First-principles data

Crystal	System	Functional	Remark	Lowest principal value of the migration dipole tensor, P$_{saddle}$ − ⟨P$_{ground}$⟩ with the ground state averaged over its orientations (positive when it dilates the lattice) [eV]	ΔP$_{2}$ (ΔP$_{1}$ ≤ ΔP$_{2}$ ≤ ΔP$_{3}$), principal values of the saddle-point elastic dipole minus the orientation-averaged ground-state dipole, positive = expansive [eV]	Largest principal value of the saddle-point elastic dipole tensor relative to the orientationally averaged ground-state dipole tensor (positive for lattice expansion) [eV]
cubic zirconium nitride	fluorine hopping between interstitial positions, path: the lowest for long-range travel	PBEsol	not checked against measurements	-15.2	15.3	19.9